Calculations on SrCo2Sb2 (I4/mmm) with r²SCAN yield a net magnetization of 0.38 μB per atom. Calculations on Hf5ZrTi2N4 (P1) with HSE06 yield a density of states N(E) averaged over approximately EF ± 0.4 eV of 0.343 states/eV per atom. Calculations on a sheet of BiSbSTe2 (Cm) (2 layers) with optB88-vdW (remark: doubtful) yield an E_vac − E_VBM of 4.67 eV. Calculations on Nb3WNi4Ge4 (Pm) with SevenNet-0 (machine-learned potential) yield an average volume per atom of 14.3 A^3/atom. With HSE06, we obtain for a neutral V_Sc center (site 4 of 4) in Sc5In3N8 (Fmm2) (32-atom cell, from the pure elements) (remark: doubtful: it includes the strain energy of another functional's geometry) an E_form of 10.86 eV. Calculations on the WRu3CoSi5(110) surface (P4mm) (8.2 Å film) with HISS yield a density of states N(E) averaged over approximately EF ± 0.2 eV of 0.306 states/eV per atom. Calculations on a neutral Ga_Ti center in TiGaF5 (C2/c) (28-atom cell) with HSE06 yield a calculated widest band gap in the vicinity of the Fermi level of 2.756 eV, a calculated gap between the highest occupied and lowest unoccupied levels of 2.075 eV, a cell spin magnetic moment of 1 μ_B and a max. atomic spin moment ms of 0.231 μ_B. Calculations on the TiIr4Al5(110) surface (P4/mmm) (6.2 Å film) with PBEsol yield a WF of 4.85 eV. Calculations on In2AsPS4Se4 (C2) with HSE06 yield a calculated bandgap of 2.44 eV. Calculations on In3Al6BC2 (C2/m) with HSE06 yield a formation energy per atom of 0.04 eV per atom. Calculations on Zn2ZrGe2 (Cmcm) with PET-OMAD-S (machine-learned potential) yield a lowest q = 0 optical phonon frequency ν_opt (minus sign if imaginary) of 68.69 cm-1. With HSE12s, we obtain for a sheet of VSe5 (Cmcm) (1 layer) a max. atomic spin moment ms of 1.563 μ_B. With PBEsol, we obtain for the CdHgZn2Te4(010) surface (Cm) (6.6 Å film) an electron affinity of 3.63 eV. With PBEsol, we obtain for the Ir5Rh4(100) surface (I4/mmm) (12.1 Å film) a surface formation energy of 3.01 J m⁻². Calculations on a neutral V_Ta center (next to 5 As, 3 P and 3 Ta) in Ta3MoAs4P4 (Cm) (36-atom cell) with HSEsol yield a density of states N(E) averaged over approximately EF ± 0.4 eV of 0.249 states/eV per atom. Calculations on a Te_Mg center (site 2 of 2) in magnesium orthovanadate (Mg3V2O8) (Cmce) (1 in 6) with PBEsol+DMFT yield a largest local d moment surviving at long times in the paramagnet of 0.967 μ_B and a largest instantaneous d-shell magnetic moment of 1.607 μ_B.